Calculated properties

DFT-HSE06 predicts that a (110) slab of orthorhombic cobalt orthovanadate (Co₃V₂O₈) (space group Cmc2₁) (O-terminated, with a half layer of O and CoVO beneath, from the bulk band edges) has an EA of 4.70 eV.